DFT results

According to DFT-r2SCAN, an orthorhombic Ca2 Pd1 Zn2(101) slab in Immm (top layer 2 Zn, then Ca) has a vacuum work function of 4.0 eV.
According to DFT-r2SCAN, an orthorhombic Ge1 Nb1 Ni1(100) slab in Pnma (top layer Nb, then Nb) has a vacuum work function of 3.9 eV.
At the DFT-r2SCAN level, a cubic Ba2 Nb1 O6 Ti1(110) slab in Fm-3m (top layer a half-occupied layer of O, then Ba2TiNbO2) shows a vacuum work function of 3.1 eV.
At the DFT-r2SCAN level, an orthorhombic Te1 Ti5(110) slab in Cmmm (top layer Te, then Ti) shows a vacuum work function of 3.9 eV.
According to DFT-r2SCAN, a hexagonal As1 Ca1 Ni1(10-11) slab in P-6m2 (top layer As, then Ca) has a vacuum work function of 4.0 eV.
At the DFT-r2SCAN level, a tetragonal Al3 Ba2 Ga4 In1(001) slab in P-4m2 (top layer a half-occupied layer of Ba, then Al) shows a vacuum work function of 2.4 eV.
According to DFT-r2SCAN, the (010) surface of Ca2IrO4 in Cmmm (ending in O over 2 Ca) has a vacuum work function of 3.2 eV.
According to DFT-r2SCAN, a hexagonal Ga4 Ti5(10-11) slab in P6_3/mcm (top layer Ga, then Ti and TiGa) has a vacuum work function of 4.0 eV.
At the DFT-r2SCAN level, an orthorhombic Co1 Pd2 Se2(110) slab in Ibam (top layer a half-occupied layer of Pd, then Se) shows a vacuum work function of 4.7 eV.
At the DFT-r2SCAN level, an orthorhombic Al1 Ru6 Si5(100) slab in Immm (top layer Al1 Ru6 Si5, then Al1 Ru6 Si5) shows a vacuum work function of 4.9 eV.
According to DFT-r2SCAN, a hexagonal Nb3 Ru1 S6(0001) slab in P6_322 (top layer Ru, then 3 S) has a vacuum work function of 3.7 eV.
According to DFT-r2SCAN, a tetragonal N4 O1 Ti8(100) slab in P-4m2 (top layer Ti4N2, then Ti4ON2) has a vacuum work function of 3.4 eV.